DFT results

PBE0-D3(BJ) run on gaseous HfF4(PH3) finished: shortest Hf-F distance (centre to ligand) = 1.895 Å, longest Hf-F distance (centre to ligand) = 1.905 Å, Hf-P distance (centre to ligand) = 2.951 Å, intrinsic atomic orbital charge on the central Hf = 1.87 e, Bader charge on the central Hf = 2.79 e
PBE0-D3(BJ) run on gaseous HfF4(AsH3) finished: shortest Hf-F distance (centre to ligand) = 1.892 Å, longest Hf-F distance (centre to ligand) = 1.903 Å, Hf-As distance (centre to ligand) = 3.067 Å, intrinsic atomic orbital charge on the central Hf = 1.88 e, Bader charge on the central Hf = 2.79 e
ωB97X-D3(BJ) run on gaseous HfF4⁺, doublet, cation of: hafnium tetrafluoride finished: shortest Hf-F distance (center to ligand) = 1.852 Å, longest Hf-F distance (center to ligand) = 2.017 Å, smallest F-Hf-F angle = 59 degrees, largest F-Hf-F angle = 118 degrees
ωB97X-D3(BJ) run on gaseous HfF4(NH3)⁻, doublet, in loosely held pieces, anion of: amminetetrafluorohafnium (remark: the ion is at best metastable) finished: shortest Hf-F distance = 1.976 Å, Hf-N distance = 4.108 Å